{"compound": "KAsHf2O6", "space_group": "Amm2", "system": "under 9 GPa", "method": "AM05", "theoretical band gap Eg [eV]": 3.46}